Computed values

| formula | space group | method | result |
|---|---|---|---|
| Rh2GeBi | Pmc21 | DFT-r2SCAN | number of 4d electrons per rhodium atom in filled states 8.4; occupied Rh 4d band centre relative to E$_F$ -2.62 eV; number of 4s electrons per germanium atom in filled states 1.5; occupied Ge 4s band centre relative to E$_F$ -8.95 eV; number of 4p electrons per germanium atom in filled states 2.5; occupied Ge 4p band centre relative to E$_F$ -3.62 eV |
| FeCuPb$_2$Sr$_2$O$_6$ | Pnc2 | r2SCAN+U | VB1–VB2 splitting in the spin channel of the VBM 0.00 eV |
| Al$_5$PtNiLa | Imm2 | DFT-r2SCAN | computed E$_g$^SOC 0.00 eV |
| Ba3P2O2S6 | P-3m1 | r2SCAN+rVV10 | m*$_{DOS}$ (electrons) 0.60 mₑ; effective DOS N$_c$ (T = 300 K) 1.2e+19 cm^-3; energy separation between the two lowest conduction bands 0.82 eV; hole eff. mass 0.79 mₑ; valence-band density-of-states effective mass 1.4 mₑ; valence band effective density of states N$_v$ at 300 K 4.1e+19 cm^-3 |
| C$_6$H$_6$ClN$_5$ | P2$_1$ | r2SCAN+rVV10 | mean Bader basin volume V$_{Bader}$ of C 9.8 Å3; mean Bader basin volume V$_{Bader}$ of H 4.6 Å3; mean Bader basin volume V$_{Bader}$ of N 13.6 Å3; mean Bader basin volume V$_{Bader}$ of Cl 36.3 Å3 |
| PtGa | Pnma | DFT-r2SCAN | free-carrier plasma frequency 6.46 eV; rms electron group velocity at E$_F$ 10.3 ×10⁵ m/s; ρ·λ 13.0 ×10⁻¹⁶ Ω m²; lowest Drude plasma frequency 4.11 eV; highest plasma frequency ω$_p$ in any direction 7.49 eV; product of bulk resistivity and mean free path (ρ$_{0λ}$) along the optimal axis 9.33 ×10⁻¹⁶ Ω m² |
| C8H16N2O2S2 | P21/c | r2SCAN+rVV10 | average C Bader charge 0.29 e; average H Bader charge 0.17 e; average O Bader charge -1.20 e; average N Bader charge -1.30 e; average S Bader charge 0.02 e |
| Mg$_4$CuO$_5$ | I4/mmm | r2SCAN+U | colour parameter L* 34; colour parameter a* 0.00; color parameter b* 2; colour coordinate C* (CIELAB) 2 |